| crystal | symmetry | case | theory | remark | electromigration wind-force coefficient K, Z*$_{wind}$ × ρ, with j parallel to the jump vector (negative = force in the direction of electron flow) [μΩ-cm] |
|---|---|---|---|---|---|
| aluminium | Fm$\bar{3}$m | Cu solute–vacancy exchange jump into a neighboring Al site, migration path of 2.83 Å, initial-to-final site vector (0, 0.5, 0.5) in crystal coordinates | RPBE + a wind-force scattering model | the same calculation in r2SCAN missed its lab check | -90 |
| YAl$_{3}$ | P6$_{3}$/mmc | jump of one matrix yttrium atom into an adjacent vacant yttrium site, migration path of 4.29 Å, initial-to-final site vector (0.33, 0.67, 0.5) in crystal coordinates | PBEsol + a wind-force scattering model | the same calculation in r2SCAN missed its lab check; may depend on the cell's size; its sign is often wrong in transition metals | -285 |
| Nb | Im-3m | jump of one solute Rh atom into a neighboring Nb vacancy, 2.86 Å jump with fractional vector 0.5, 0.5, 0.5 | RPBE + a wind-force scattering model | the same calculation in r2SCAN missed its lab check; its sign is often wrong in transition metals | 78 |
| WAl$_{5}$ | P6$_{3}$22 | jump of one matrix aluminum atom into an adjacent vacant aluminum site, 2b → 2d atomic jump on the aluminum sublattice, length 2.81 Å, vector (0.33, 0.67, 0) in units of the cell vectors | LAK + a wind-force scattering model | the same calculation in r2SCAN missed its lab check; its sign is often wrong in transition metals | -36 |
| iridium | Fm$\bar{3}$m | W solute–vacancy exchange jump into a neighboring Ir site, migration path of 2.72 Å, initial-to-final site vector (0, 0.5, 0.5) in crystal coordinates | r2SCAN + a wind-force scattering model | this method missed its lab check; its sign is often wrong in transition metals | 163 |
| metallic silver | Fm$\bar{3}$m | In solute–vacancy exchange jump into a neighboring Ag site, migration path of 2.9 Å, initial-to-final site vector (0, 0.5, 0.5) in crystal coordinates | r2SCAN + a wind-force scattering model | this method missed its lab check | -257 |
| rhodium aluminide | Pm$\bar{3}$m | jump of one matrix rhodium atom into an adjacent vacant rhodium site, migration path of 2.98 Å, initial-to-final site vector (1, 0, 0) in crystal coordinates | r2SCAN + a wind-force scattering model | this method missed its lab check; the scattering model may not suit this case; its sign is often wrong in transition metals | 82 |
| ZrSi | Cmcm | jump of one host Si atom into a neighboring Si vacancy, 3.77 Å jump with fractional vector -1, 0, 0 | r2SCAN + a wind-force scattering model | this method missed its lab check; its sign is often wrong in transition metals | 63 |
| Al$_{3}$Cu$_{2}$ | P$\bar{3}$m1 | jump of one matrix aluminum atom into an adjacent vacant aluminum site, diffusion step of 2.8 Å between crystallographically equivalent Al sites, Wyckoff position 2d, displacement 0.33, 0.67, 0.3 in lattice coordinates | LAK + a wind-force scattering model | the same calculation in r2SCAN missed its lab check | -74 |
| platinum dialuminide | Fm$\bar{3}$m | jump of one matrix aluminum atom into an adjacent vacant aluminum site, migration path of 2.95 Å, initial-to-final site vector (0, 0, 0.5) in crystal coordinates | LAK + a wind-force scattering model | the same calculation in r2SCAN missed its lab check; its sign is often wrong in transition metals | -52 |
| Rh$_{2}$Si | Pnma | jump of one matrix silicon atom into an adjacent vacant silicon site, migration path of 3.5 Å, initial-to-final site vector (0.45, -0.5, 0.21) in crystal coordinates | LAK + a wind-force scattering model | the same calculation in r2SCAN missed its lab check; its sign is often wrong in transition metals | 94 |
| ScAl$_{2}$ | Fd$\bar{3}$m | jump of one matrix scandium atom into an adjacent vacant scandium site, migration path of 3.27 Å, initial-to-final site vector (0.25, 0.25, 0.25) in crystal coordinates | r2SCAN + a wind-force scattering model | this method missed its lab check; its sign is often wrong in transition metals | -300 |
| titanium monosilicide | Pnma | jump of one matrix titanium atom into an adjacent vacant titanium site, migration path of 3.23 Å, initial-to-final site vector (0.15, 0.5, 0.5) in crystal coordinates | PBEsol + a wind-force scattering model | the same calculation in r2SCAN missed its lab check; may be far off, as the crystal has few carriers; its sign is often wrong in transition metals | -128 |
| ReAl$_{6}$ | Cmcm | jump of one matrix aluminum atom into an adjacent vacant aluminum site, 2.69 Å hop between equivalent Al(8f) sites, fractional vector (0, 0, 0.3) | r2SCAN + a wind-force scattering model | this method missed its lab check; the calculated sign isn't robust; its sign is often wrong in transition metals | 12 |
| Ru$_{2}$Si | Pnma | jump of one matrix ruthenium atom into an adjacent vacant ruthenium site, migration path of length 2.76 Å and fractional vector [-0.18, -0.5, -0.22], initial site Ru 4c with closest neighbor Si at 2.45 Å, final site Ru 4c with closest neighbor Si at 2.44 Å | RPBE + a wind-force scattering model | the same calculation in r2SCAN missed its lab check; its sign is often wrong in transition metals | 41 |
| elemental tantalum | Im$\bar{3}$m | Ni solute–vacancy exchange jump into a neighboring Ta site, migration path of 2.86 Å, initial-to-final site vector (0.5, 0.5, 0.5) in crystal coordinates | r2SCAN + a wind-force scattering model | this method missed its lab check; its sign is often wrong in transition metals | 71 |